DFT results

Formula & Case & Theory & Remark & Initial-state Ga 1s binding-energy shift (relative to its element's mean in the defect-free film) [eV] & Initial-state Ga 1s binding-energy shift (relative to the same atom without the defect) [eV] \\
\hline
non-crystalline Ga-Zn oxide of metal composition Ga:Zn = 2:1 & Ga atom (neighbours O at 1.86, 1.87, 1.90 and 1.91 Å; nearest metal Ga at 2.87 Å; 2.28 Å from the defect) at an O vacancy (charge +2; the missing O was bonded to 2 Ga and 1 Zn; nearest metals Ga at 2.0 Å, Ga at 2.3 Å, Zn at 2.5 Å, Ga at 3.1 Å and Ga at 3.4 Å) & r²SCAN & not checked against measurements; a learned potential made the glass; includes a lasting rearrangement of the glass; without the cell's charged background, about 0.2 eV higher per unit of positive charge; with the core hole its sign may differ & 0.91 & 0.71 \\
amorphous multicomponent oxide with In, Ga and Zn cations in a mole ratio of 2:3:1 & Ga atom (bonded to 4 O; 3.85 Å from the defect) at an O vacancy holding two H (charge 0; as two H on metals; the missing O was bonded to 1 In, 2 Ga and 1 Zn; nearest metals Ga at 2.0 Å, Ga at 2.2 Å, In at 2.3 Å, Zn at 2.8 Å and Ga at 3.4 Å) & r²SCAN & not checked against measurements; a learned potential made the glass; with the core hole its sign may differ & 0.34 & -0.21 \\
amorphous In-Ga-Zn oxide (In:Ga:Zn = 3:1:2) & Ga atom (bonded to 4 O; 3.42 Å from the defect) at interstitial H (charge -1; as H on metal; nearest metals Zn at 1.7 Å, In at 1.8 Å, In at 2.8 Å, In at 2.8 Å and Ga at 3.4 Å) & r²SCAN & not checked against measurements; a learned potential made the glass; usually not the lowest form at this charge; without the cell's charged background, about 0.2 eV higher per unit of positive charge; with the core hole its sign may differ & 0.07 & 0.09 \\
non-crystalline Ga-Zn oxide of metal composition Ga:Zn = 5:1 & Ga atom (bonded to 3 O and 1 H; to 4 O without the defect; 1.69 Å from the defect) at an O vacancy holding one H (charge +1; as H on metal; the missing O was bonded to 3 Ga; nearest metals Ga at 1.7 Å, Ga at 1.8 Å, Ga at 2.6 Å, Ga at 3.3 Å and Ga at 3.4 Å) & r²SCAN & not checked against measurements; a learned potential made the glass; includes a lasting rearrangement of the glass; without the cell's charged background, about 0.2 eV higher per unit of positive charge; with the core hole its sign may differ & 0.95 & 0.82 \\